Calculated properties

ordered Ta₀.₅Nb₀.₅C(110) (space group P4/mmm), 11.1 Å thick | DFT (LDA) | WF: 3.78 eV
lithium indium oxide(11-20) (space group R-3m), 4.8 Å thick | MACE-MPA-0 (machine-learned potential) | surface energy σ: 1.42 J m-2
ordered Mg₀.₅Zn₀.₅O (space group R-3m), neutral zinc monovacancy (V_Zn), 28-atom cell, μi = μi(pure element) | DFT-r2SCAN | defect formation energy: 5.46 eV
ordered In₀.₅Ga₀.₅Se (space group R3m), 2D sheet, 2 layers thick | DFT (LDA) | energy of cleavage: 0.17 J m-2
Co₄Fe₃ (space group I4mm), palladium at the cobalt position (Pd_Co) (site 3 of 4), with 25% palladium | DFT-PBE (remark: doubtful) | density of electronic states g(E) within roughly 0.4 eV on either side of the Fermi level: 1.289 states/eV per atom | spin polarization near the Fermi level: -18.01 % | total spin moment per cell: 11.05 μB | maximum atom-resolved spin moment: 2.779 μB
RuNiSi2 (space group P21), (001) surface, 13.7 Å film | PET-OMat-S (machine-learned potential) | surface energy σ: 1.79 J m-2
L11 PtPd (space group R-3m) | DFT (LDA) | density of electronic states g(E) within roughly 0.2 eV on either side of the Fermi level: 1.840 states/eV per atom | Fermi velocity averaged over the Fermi surface: 3.490 10⁵ m/s
Al₆Ni₂TaTi₃(100) (space group P2/m), 6.7 Å thick | DFT-PBE | WF: 4.64 eV